Calculated properties

Crystal; Space group; Functional; Result
LaPd₆Si₄; #187; r2SCAN meta-GGA; bulk modulus 165 GPa
BiInS2; P21/m; r2SCAN meta-GGA; net magnetic moment 0.00 μB/atom